compound  space group  case  functional  remark  result  measured
TiFeCoAl  P4/nmm  -  DFT (PBEsol)  -  total magnetic moment per atom 0.00 μB per atom  -
Cs2PdSe2  Cmc2_1, no. 36  -  HSE06 hybrid DFT  -  computed minimum direct energy gap 2.28 eV  -
Li2LaSiN3  C2/m, no. 12  -  r2SCAN meta-GGA  -  total magnetic moment per atom 0.00 μB per atom  -
Ga2OSe2  P-3m1  -  r²SCAN+rVV10  -  cell volume per atom 22.2 Å³ per atom  -
NaCaPt2P2  P-6m2, no. 187  -  DFT (PBEsol)  -  calculated density 7.26 g cm⁻³; DOS at the Fermi level 0.55 per eV per atom  -
TiSe (titanium monoselenide)  I4_1md, no. 109  -  r2SCAN meta-GGA  -  computed E_gap 0.00 eV  -
CaYNiH5  Imm2, no. 44  -  r2SCAN meta-GGA  -  formation energy with respect to competing phases 32 meV/atom; DOS at the Fermi level 0.20 per eV per atom  -
BeHfF6  R-3, no. 148  -  rev-vdW-DF2  -  computed E_gap 7.46 eV  -
LiZn2Ga  Fm-3m, no. 225  -  r2SCAN meta-GGA  -  energy width of the hyperbolic regime 0.00 eV; CIE 1976 a,b chroma 8; CIE L* 88; colour coordinate a* -2; CIELAB yellow-blue coordinate b* -8; plasma energy (minimum over polarisation directions) 7.44 eV  -
Pb3BiCuSnTe6  P6_3, no. 173  -  r2SCAN meta-GGA  -  heat of formation -0.28 eV/atom  -
monoclinic zinc tungstate  -  -  the Bethe-Salpeter equation (on r²SCAN's bands)  -  BSE binding energy of the lowest singlet exciton 0.498 eV; energy of the first bright exciton relative to the lowest singlet exciton 0.000 meV; offset above S1 of the lowest singlet exciton that is not optically dark 0.000 meV; first bright exciton's total oscillator strength 0.51 per nm³; lowest bright exciton oscillator strength for optimally polarised light 1.5 per nm³; singlet–triplet exchange splitting of the lowest exciton 177.9 meV  -
NiSeI  Pmmn  -  r²SCAN+rVV10, for the best-conducting or the mean polarisation  -  ħω_p of the lowest plasmon (most conductive polarisation or polarisation average) 3.95 eV  -
CaTiSiO5 (calcium titanium silicate)  C2/c, no. 15  -  r2SCAN meta-GGA  without LO-TO splitting  top zone-centre optical mode 989 1/cm  -
Ni3CuN  Pm-3m  -  r2SCAN meta-GGA  -  calculated density 8.30 g cm⁻³; formation energy with respect to competing phases -16 meV/atom; cohesive energy 4.55 eV/atom; DOS at the Fermi level 0.65 per eV per atom  -
TlIBr  I4/mmm, no. 139  -  r²SCAN+rVV10  -  optical transmission window width above the lowest-energy plasmon 1.07 eV; energy width of the hyperbolic regime 2.15 eV; CIE 1976 a,b chroma 71; CIE L* 77; colour coordinate a* -6; CIELAB yellow-blue coordinate b* 70  -
Li4MnRh6P6  Im-3m, no. 229  -  a learned potential, Reuss's bound at 300 K, on a structure that the potential relaxed and DFT didn't  -  MLFF Reuss bound on the bulk modulus at T = 300 K 106.4 GPa  -
BiI3  Pnma  -  r²SCAN+D4  -  calculated density 5.53 g cm⁻³; formation energy with respect to competing phases 33 meV/atom  BiI3 (R-3): density 5.778 g/cm³ (293 K)
KInAl2O4  P213  -  r2SCAN meta-GGA  -  cell volume per atom 15.2 Å³ per atom  -
Pb(HCO2)(OH)  P-1, no. 2  -  r2SCAN meta-GGA  -  computed E_gap 3.85 eV  -
NdTiTaO6  Pmc2_1, no. 26  -  r2SCAN meta-GGA  -  cell volume per atom 12.3 Å³ per atom  -
KB4N4Cl  P3m1, no. 156  -  G0W0 from r²SCAN  -  computed spin-orbit-corrected G0W0 minimum direct gap 7.04 eV; computed difference between the direct and fundamental band gaps (G0W0+SOC) 0.69 eV  -
TeO2 (tellurium dioxide)  Pnma, no. 62  -  G0W0 from r²SCAN (with r²SCAN's spin-orbit coupling added)  -  computed spin-orbit-corrected G0W0 minimum direct gap 4.47 eV; computed difference between the direct and fundamental band gaps (G0W0+SOC) 0.06 eV  -
Tl2PoBr6  Fm-3m  -  HSE06 hybrid DFT  -  computed E_gap 3.02 eV  -
RbTlBi2S4  R-3m, no. 166  -  r2SCAN meta-GGA  -  computed E_gap 1.06 eV  -
Tl2Ga2Sb2O7  P-3m1, no. 164  -  r2SCAN meta-GGA  -  calculated density 6.15 g cm⁻³; formation energy with respect to competing phases 19 meV/atom; cohesive energy 4.20 eV/atom  -
Mg3Ga2N4  P-3m1  -  r2SCAN meta-GGA  -  cell volume per atom 11.5 Å³ per atom  -
Ti2NbAs  P4_2/mmc, no. 131  -  anisotropic Eliashberg theory in PBEsol  -  superconducting critical temperature Tc (anisotropic Migdal–Eliashberg) 16.8 K  -
SrLa2Cd2H2  I4/mmm, no. 139  wavelength: 633, thickness: 10  r2SCAN meta-GGA  -  CIE 1976 a,b chroma 7; flat-surface solar absorptance 48 %; VLT of a 10 nm film 36 %; energy width of the hyperbolic regime 0.00 eV  -
HgCdP4  Pc, no. 7  -  r²SCAN+rVV10  -  computed minimum direct energy gap 1.81 eV  -
BiPo  P-3m1, no. 164  -  r2SCAN meta-GGA  -  heat of formation -0.14 eV/atom  -
Cd3SCl4  P-3m1, no. 164  -  PBE+D3  -  cell volume per atom 23.8 Å³ per atom  -
Mg2Rh4PdB2As  P4/mbm  -  PBEsol, at 300 K with vibrations  -  PBEsol volume at 300 K including vibrational effects 12.99 Å³ per atom  -